DFT results

HSE06 gives Si on Zn's site in ZnTe (F-43m) a Δr(Si) from the lattice site, q = -2 of 1.16 Å.